First-principles data

According to r²SCAN, an O atom (bonded to 3 In and 1 Zn; 2.97 Å from the defect) at an O vacancy holding one H (charge -1; as H on metal; the missing O was bonded to 3 In and 1 Zn; nearest metals In at 1.9 Å, In at 2.1 Å, In at 2.6 Å, Zn at 2.7 Å and In at 2.9 Å) in amorphous In-Zn-O with In:Zn = 2:1 (remark: such values missed their lab check; a learned potential made the glass; it may ionize in a larger cell; metals trap two of the electrons, and in HSE06 such forms are almost never as stable as charge +1; the sign means little, as η is near 1) has a ¹⁷O NMR quadrupolar coupling parameter C_Q of -3.15 MHz and an asymmetry parameter of the nuclear quadrupole interaction of 0.91. According to r²SCAN, an O atom (bonded to 2 Ga; 3.06 Å from the defect) at interstitial H (charge -1; as H on metal; nearest metals Ga at 1.7 Å, Ga at 1.8 Å, Ga at 2.8 Å, Ga at 3.0 Å and Ga at 3.6 Å) in amorphous Ga-Zn-O with Ga:Zn = 5:1 (remark: such values missed their lab check; a learned potential made the glass; usually not the lowest form at this charge; includes a lasting rearrangement of the glass; the sign means little, as η is near 1) has a ¹⁷O NMR quadrupolar coupling parameter C_Q of -4.48 MHz and an asymmetry parameter of the nuclear quadrupole interaction of 0.93. At the HSE06 on r2SCAN geometries level, an O atom (bonded to 2 In and 1 Ga; 2.95 Å from the defect) at interstitial H (charge -1; as H on metal; nearest metals In at 1.8 Å, In at 2.3 Å, In at 2.7 Å, In at 3.0 Å and Ga at 3.2 Å) in non-crystalline In–Ga–Zn oxide with [In]:[Ga]:[Zn] = 3:1:1 (remark: such values missed their lab check; a learned potential made the glass; usually not the lowest form at this charge) shows a ¹⁷O NMR quadrupolar coupling parameter C_Q of 3.33 MHz. At the HSE06 on r2SCAN geometries level, an O atom (bonded to 4 Ga; 2.47 Å from the defect) at an O vacancy with one H 3.6 Å away (charge -1; as H on metal; the missing O was bonded to 1 In and 2 Ga; the metals nearest to the vacant site are In at 1.5 Å, Ga at 1.7 Å, In at 2.5 Å, Ga at 3.0 Å and Ga at 3.3 Å) in amorphous In-Ga-O with In:Ga = 1:2 (remark: such values missed their lab check; a learned potential made the glass; metals trap two of the electrons, and in HSE06 such forms are almost never as stable as charge +1) shows a ¹⁷O NMR quadrupolar coupling parameter C_Q of -3.58 MHz. At the HSE06 on r2SCAN geometries level, an O atom (bonded to 1 In and 2 Ga; 2.43 Å from the defect) at interstitial H (charge -1; as a hydroxyl; nearest metals Ga at 2.4 Å, In at 2.7 Å, In at 2.8 Å, Ga at 3.0 Å and Ga at 3.1 Å) in amorphous In-Ga-O with In:Ga = 1:1 (remark: such values missed their lab check; a learned potential made the glass; it may ionize in a larger cell; metals trap two of the electrons, and in HSE06 such forms are almost never as stable as charge +1) shows a ¹⁷O NMR quadrupolar coupling parameter C_Q of 4.38 MHz. At the r²SCAN level, an O atom (bonded to 1 Ga and 2 Zn; 3.93 Å from the defect) at interstitial H (charge +1; as a hydroxyl; nearest metals Ga at 2.4 Å, Zn at 2.5 Å, Zn at 2.5 Å, Zn at 2.7 Å and Zn at 2.7 Å) in amorphous Ga-Zn-O with Ga:Zn = 1:2 (remark: such values missed their lab check; a learned potential made the glass; includes a lasting rearrangement of the glass) shows a ¹⁷O NMR quadrupolar coupling parameter C_Q of 5.33 MHz and an asymmetry parameter of the nuclear quadrupole interaction of 0.52. At the r²SCAN level, an O atom (bonded to 1 In and 3 Zn at 1.96 to 2.19 Å) in amorphous In-Ga-Zn oxide (In:Ga:Zn = 2:1:3) (defect-free, quenched sample 5) (remark: such values missed their lab check; a learned potential made the glass) shows a ¹⁷O NMR quadrupolar coupling parameter C_Q of -2.37 MHz and an asymmetry parameter of the nuclear quadrupole interaction of 0.57. At the r²SCAN level, an O atom (bonded to 2 In, 1 Ga and 1 Zn; 3.32 Å from the defect) at an O vacancy (charge +2; the missing O was bonded to 1 In, 2 Ga and 1 Zn; nearest metals In at 2.3 Å, Ga at 2.3 Å, Ga at 2.4 Å, Zn at 2.9 Å and Ga at 3.0 Å) in non-crystalline In–Ga–Zn oxide with [In]:[Ga]:[Zn] = 3:2:1 (remark: such values missed their lab check; a learned potential made the glass) shows a ¹⁷O NMR quadrupolar coupling parameter C_Q of -2.71 MHz and an asymmetry parameter of the nuclear quadrupole interaction of 0.77.